First-principles data

Within r2SCAN meta-GGA, a Ga atom (bonded to 5 O; to 6 O without the defect; 2.42 Å from the defect) at an O vacancy holding one H (charge +1; as H on metal; the missing O was bonded to 1 In and 3 Ga; nearest metals Ga at 2.1 Å, Ga at 2.1 Å, In at 2.2 Å, Ga at 2.4 Å and Ga at 3.2 Å) in amorphous oxide of In and Ga in the atomic ratio 1:2 (remark: such values missed their lab check; a learned potential made the glass) is found to have a C_Q (e²qQ/h) of ⁷¹Ga of -19.6 MHz and an electric field gradient asymmetry parameter of 0.85.
Within ωB97M-V//r2SCAN+rVV10, AlCl3/α-Al2O3(1-102) (clean surface) (adsorbed as the whole molecule, 0.82 per square nanometre) (remark: not checked against measurements) is found to have a ΔE_ads relative to ½ Al2Cl6(g) of -3.04 eV.